DFT results

We ran PBE on Na2AgBi3S6 [C2/m, No. 12] and found that its volume is 23.8 Å³ per atom. When SnSi3Ge4 [P3m1] (+3.6% biaxial strain in the (0001) plane, other dimensions held) is calculated with PBE, the energy relative to the unstrained cell is 28.82 meV/atom and the mean in-plane stress, positive in tension is 4.970 GPa.